DFT results

| Compound | Symmetry | Case | Theory | Work function [eV] |
|---|---|---|---|---|
| Zr3Ni | Cmcm | (100) surface, 8.0 Å film | r²SCAN | 3.33 |
| Sc4Rh3Cu(110) slab | P4/mmm, #123 | thickness t = 4.5 Å | GGA-PBEsol | 3.66 |
| HfCu4Zn4(100) slab | I4/mmm, #139 | thickness t = 12.6 Å | vdW-DF2 | 5.01 |
| Ba4Ag2N | - | thin film exposing the (010) face, ca. 12 Å thick, in the ordered crystal's own setting, outermost Ba sites occupied by Pb | GAM | 2.91 |
| PtAgCu5Al(11-20) slab | R3m, #160 | thickness t = 10.4 Å | GGA-PBEsol | 4.88 |
| AgCuNiSn(10-10) slab | R-3m, #166 | thickness t = 5.0 Å | GGA-PBEsol | 4.48 |
| BiSO(100) slab | I4/mmm, #139 | thickness t = 5.9 Å | r²SCAN | 4.22 |
| Co2NiAl5(100) slab | I4mm, #107 | thickness t = 5.9 Å | r2SCAN+rVV10 | 4.66 |